Calculated properties

Compound & Symmetry & Case & Functional & Remark & Result \\
\hline
CSi$_{3}$ & #156 & (11-20) surface, 5.0-Å-thick slab & PBEsol & - & work function 5.18 eV \\
Na$_{2}$Ag$_{4}$S$_{3}$ & #12 & - & r2SCAN & - & mean distance from Na to its 13 nearest neighbours 3.272 Å \\
ZrSe$_{3}$ & #11 & freestanding sheet, number of layers: 2 & r2SCAN+rVV10 & doubtful: the result may owe much to the strain of another method's geometry & electron affinity 5.34 eV \\
ordered Ge$_{1.5}$Si$_{1.5}$N$_{4}$ & #5 & neutral N vacancy (VN) (site 4 of 4), vs. pure elements, 28 atoms/cell & PBE & - & formation energy 3.98 eV \\
ordered In$_{0.2}$Ga$_{0.8}$As & #82 & (100) surface, 9.1-Å-thick slab & LDA & - & ionization potential 5.10 eV \\
Mg$_{2}$CdSnZn$_{4}$O$_{8}$ & #1 & - & PBE & doubtful: it includes the strain energy of another functional's geometry & energy of mixing from MgCdZn2O4 and MgSnZn2O4 in the P1 structure -12.98 meV/atom \\
4H-GeC & P63mc & neutral C vacancy (site 1 of 2), under -2% of biaxial strain in the (0001) plane, 32-atom cell & LDA & doubtful & net spin moment of the cell 0.000 μB \\
TeSeO$_{6}$ & #5 & freestanding sheet, 1 monolayer & PBE+D3(BJ) & - & ionization potential 9.13 eV \\